DFT results

Bi2Sb2SeTe5, sheet, +3% uniaxial strain along a shortest lattice vector, other dimensions held; HSE06+D3(BJ) (remark: doubtful: the k-points may have missed a band edge, or a crossing of bands); ionization energy: 5.55 eV
AsSbS3, sheet; DFT (PBE) (remark: doubtful); ionization energy: 6.03 eV
MoO3, free-standing 2D crystal, in-plane ε_xx = ε_yy = +2%; r2SCAN meta-GGA; ionization energy: 9.01 eV
Bi3SbSe6, free-standing 2D crystal; DFT-LDA; ionization energy: 5.90 eV
ScCl3, free-standing 2D crystal; HSEsol; ionization energy: 9.11 eV
BiSbIBr5, free-standing 2D crystal, in-plane ε_xx = ε_yy = +0.75%; HSE06@PBE (remark: doubtful); ionization energy: 7.31 eV
Bi3SbS3Te3, free-standing 2D crystal; DFT (PBE) (remark: doubtful); ionization energy: 5.67 eV
Bi2Se3, free-standing 2D crystal; DFT-LDA; ionization energy: 6.06 eV